First-principles data

Mg2GaNbN4 in Pmn21 by r²SCAN -> per-atom electron population of the occupied N(2p) states 4.5, band center ε_2p − E_VBM of occupied N states -1.78 eV
ZrCu3Al2 in P6/mmm, #191 by r²SCAN -> Zr 4d partial density of states at the Fermi level per eV per Zr atom 1.40, Cu 3d partial density of states at the Fermi level per eV per Cu atom 0.12, Al 3p partial density of states at the Fermi level per eV per Al atom 0.34
Li2CuPuCl8 in P-1, #2 by r2SCAN+U+rVV10 -> cell volume per atom 22.9 A^3/atom
Cs3CaSn2Br9 in P-3m1 by HSE -> calculated Eg (direct) 2.63 eV, calculated energy gap including spin-orbit interaction 2.48 eV, calculated spin-orbit-corrected direct band-gap energy 2.48 eV